[DFT-r2SCAN] Cu₂AgAu (No. 10): lowest zone-centre optic mode frequency (negative when imaginary) = 20.57 cm^-1
[DFT-PBEsol] ScTi₂N₃ (No. 71): polycrystalline longitudinal sound velocity = 10.08 km s⁻¹, transverse acoustic velocity vT in polycrystalline form = 6.076 km s⁻¹, Debye temperature from elastic wave velocities = 934.4 K
[DFT-HSE06] MgCd₂Se₂Te (No. 8): lattice constant a = 7.644 angstrom, unit-cell edge length b = 4.416 angstrom, unit-cell edge length c = 10.79 angstrom, density ρ = 4.873 g/cc, mean nearest-neighbour distance = 2.649 angstrom, Cd–neighbour distance averaged over the 4 closest atoms = 2.701 angstrom
[r2SCAN+D3(BJ)] LaYO₂F₂ (No. 99): static relative permittivity = 14
[PET-OMAD-S (machine-learned potential)] Mg4SeO3 (Pm-3m): Debye temperature from elastic wave velocities = 639.8 K
[DFT-PBEsol] Zr₂AlN (No. 166), constrained to the Zr₂InN lattice: electronic DOS in a window of about ±0.2 eV centered on the Fermi energy = 0.411 states/eV per atom, average Fermi velocity = 4.072 10⁵ m/s
[r2SCAN+D3(BJ)] magnesium indium selenide (No. 82) (remark: doubtful: it includes the strain energy of another functional's geometry): heat of formation = -0.9 eV per atom
[DFT-r2SCAN] CaPdLiZn (R3m): electronic DOS in a window of about ±0.2 eV centered on the Fermi energy = 0.435 states/eV per atom, average Fermi velocity = 6.700 10⁵ m/s, ħω_p (directional average) = 5.563 eV, ab-plane unscreened plasma frequency = 5.953 eV, c-axis Drude plasma frequency = 4.685 eV, bulk resistivity × MFP, directional mean = 12.29 10⁻¹⁶ Ω m²
[GFN1-xTB (tight binding)] cobalt monosilicide (No. 62), (001) plane strained biaxially by -2.4% (remark: doubtful: it relaxed to a cell whose proportions differ from the given one's by over 8%): volume = 12 A^3/atom
[PET-MAD-S 1.6 (machine-learned potential)] BaCu3Si (R3m) (remark: doubtful: the cell isn't fully relaxed): stiffness matrix element C11 = 102.7 GPa, stiffness matrix element C12 = 75.80 GPa, stiffness matrix element C13 = 48.14 GPa, stiffness matrix element C33 = 100.2 GPa, stiffness matrix element C44 = -84.02 GPa
[HISS] ordered MgSn₀.₅Si₀.₅N₂ (No. 82): calculated electronic band gap = 4.3 eV
[DFT-HSE06] Hg2SnTe2Se2 (P2), at 6 GPa: calculated direct gap Eg,dir = 0.752 eV